the gas-phase dissociation V(SiMe3)Cl3⁺ (rearranged) → V(SiMe3)Cl2⁺ (rearranged) + Cl | ωB97M-V//ωB97X-D3(BJ) (remark: not checked against measurements) | fragmentation energy at 0 K: 3.28 eV
the gas-phase dissociation VEt4⁻ → VEt3 + C2H5⁻ | ωB97M-V//ωB97X-D3(BJ) (remark: not checked against measurements) | fragmentation energy at 0 K: 3.71 eV
gas-phase dissociation Se(NHMe)(NEtMe)⁺ → Se(NHMe) + NEtMe⁺ (rearranged) | ωB97M-V//ωB97X-D3(BJ) (remark: not checked against measurements; the ion is at best metastable) | fragmentation energy at 0 K: -0.22 eV
gas-phase dissociation NbCl5(OMe2)⁻ → NbCl4(OMe2)⁻ + Cl | ωB97M-V//ωB97X-D3(BJ) (remark: not checked against measurements; far from the other functionals) | fragmentation energy at 0 K: 3.52 eV
the gas-phase dissociation V(O)Et3⁻ → V(O)Et2 + C2H5⁻ | ωB97M-V//ωB97X-D3(BJ) (remark: not checked against measurements) | fragmentation energy at 0 K: 3.76 eV
the gas-phase dissociation LaH(OiPr)2⁻ → LaH(OiPr)⁻ + OiPr | ωB97M-V//ωB97X-D3(BJ) (remark: not checked against measurements) | fragmentation energy at 0 K: 4.71 eV
gas-phase dissociation Hf(SiCl3)(NMe2)3⁻ → Hf(SiCl3)(NMe2)2⁻ + NMe2 | ωB97M-V//ωB97X-D3(BJ) (remark: not checked against measurements; a ground state's spin is unsure) | fragmentation energy at 0 K: 3.95 eV
gas-phase dissociation SbMe2(NHtBu)⁺ → SbMe2 + NHtBu⁺ (rearranged) | ωB97M-V//ωB97X-D3(BJ) (remark: not checked against measurements) | fragmentation energy at 0 K: 0.03 eV
gas-phase dissociation GaCl2(hfac)⁺ → GaCl2⁺ + hfac, hfac: hexafluoroacetylacetonato | ωB97M-V//ωB97X-D3(BJ) (remark: not checked against measurements) | fragmentation energy at 0 K: 2.38 eV
gas-phase dissociation Cu(acac)(thf)⁻ (in loosely held pieces) → Cu(acac)⁻ + THF, acac: acetylacetonato, thf: tetrahydrofuran | ωB97M-V//ωB97X-D3(BJ) (remark: not checked against measurements; the ion is at best metastable; a dipole-bound anion wouldn't show in this basis) | fragmentation energy at 0 K: 0.37 eV
gas-phase channel MgH(NiPr2)⁺ → MgH + NiPr2⁺ (rearranged structure) | ωB97M-V//ωB97X-D3(BJ) (remark: not checked against measurements) | fragmentation energy at 0 K: 0.73 eV
gas-phase dissociation SbCl3(NMe3)⁺ (in loosely held pieces) → SbCl2(NMe3)⁺ + Cl | ωB97M-V//ωB97X-D3(BJ) (remark: not checked against measurements) | fragmentation energy at 0 K: 1.70 eV
gas-phase dissociation V(OH)(OEt)3⁺ → V(OEt)3⁺ + OH | ωB97M-V//ωB97X-D3(BJ) (remark: not checked against measurements) | fragmentation energy at 0 K: 3.38 eV
gas-phase dissociation MgCp2(NH3)⁺ → MgCp2 + NH3⁺ | ωB97M-V//ωB97X-D3(BJ) (remark: not checked against measurements) | fragmentation energy at 0 K: 3.34 eV
the gas-phase dissociation AsH(NEtMe)2⁺ → As(NEtMe)2 + H⁺ | ωB97M-V//ωB97X-D3(BJ) (remark: not checked against measurements) | fragmentation energy at 0 K: 9.07 eV
gas-phase dissociation PdF(acac)⁻ → Pd(acac) + F⁻, acac: acetylacetonato | ωB97M-V//ωB97X-D3(BJ) (remark: not checked against measurements) | fragmentation energy at 0 K: 2.40 eV
gas-phase dissociation LaH(OiPr)2⁺ (rearranged) → LaH(OiPr)⁺ + OiPr | ωB97M-V//ωB97X-D3(BJ) (remark: not checked against measurements) | fragmentation energy at 0 K: 3.15 eV
gas-phase dissociation SeH(NMe2)⁺ → SeH + NMe2⁺ (rearranged) | ωB97M-V//ωB97X-D3(BJ) (remark: not checked against measurements) | fragmentation energy at 0 K: 0.02 eV
gas-phase dissociation YCp2H⁻ → YCpH + Cp⁻ | ωB97M-V//ωB97X-D3(BJ) (remark: not checked against measurements) | fragmentation energy at 0 K: 3.07 eV
the gas-phase dissociation Co(MeCp)(C4H6)⁺ → Co(C4H6) + MeCp⁺, ligand: butadiene | ωB97M-V//ωB97X-D3(BJ) (remark: not checked against measurements; the double hybrid and the other functionals disagree; a ground state's spin is unsure) | fragmentation energy at 0 K: 5.54 eV
Cr⁺ + C6H6 dissociation channel of gaseous Cr(C6H6)⁺ | ωB97M-V//ωB97X-D3(BJ) (remark: not checked against measurements) | fragmentation energy at 0 K: 1.80 eV